Calculated properties

According to r2SCAN+rVV10, a free-standing (211) film of 5 cation layers cut from antipolar orthorhombic (Pbca) ZrO2 (indexed on a 10.1 × 5.3 × 5.1 Å cell, with 8 H2O taken up on each face per 91 Å² cell) (remark: not checked against measurements; some molecules are loosely bound and turn easily; sensitive to the arrangement of H) has a magnitude of the vacuum-level offset between the two faces of 0.00 eV.

According to r2SCAN meta-GGA, an O atom (bonded to 4 In; 2.97 Å from the defect) at an O vacancy holding two H (charge +2; as one H on metal and a hydroxyl; the missing O was bonded to 2 In and 2 Zn; nearest metals In at 1.9 Å, In at 2.1 Å, Zn at 2.4 Å, Zn at 3.1 Å and Ga at 3.6 Å) in low-density amorphous structure of InGaZnO4 at 5.53 grams per cubic centimetre (remark: not checked against measurements; a learned potential made the glass; without the cell's charged background, about 0.2 eV higher per unit of positive charge; with the core hole its sign may differ) has an O 1s BE shift (initial state only) vs. mean O BE of the defect-free film of 0.14 eV and an O 1s binding energy shift in the initial-state approximation, relative to the same atom without the defect of 0.57 eV.

According to r2SCAN-D4/SMD//B3LYP-D4 with 12 explicit outer waters, the ligand substitution reaction [In(H2O)6]³⁺ + C2H3N3 → [In(C2H3N3)(H2O)5]³⁺ + H2O in water (ligand, in any protonation state: 1,2,4-triazole) (remark: the same calculation in ωB97M-V/SMD missed its lab check; the method's mean absolute error on like measurements is 1.9 log units; a structure keeps a stray imaginary mode) has a log₁₀ K_bind (25 °C) of 1.7.

At the ωB97X-D3(BJ) level, the transition state of the gas-phase ligand exchange GeH4 + SiH2Cl2 → GeH3Cl + SiH3Cl (singlet path) shows an imag. freq. (abs. value) of 242 cm-1, a r(Ge–Si) for the extra bond linking the two reactants of 2.96 Å, a bond order (Mayer) of the additional Ge···Si bonding interaction between the reactants of 0.19 and a Hirshfeld partial charge summed over the first reactant's atoms of 0.22 e.